Calculated properties

Cr-doped Rh Σ5 (310)[001] symmetric tilt grain boundary (fcc) (solute swapped for a Rh atom 2.9 Å from the plane of the boundary, one per 0.91 nm² of boundary area) was studied in r²SCAN (remark: this method missed its lab check), where its segregation energy ΔE$_{seg}$ from a bulk Rh substitutional site (negative if bound) equals 0.05 eV.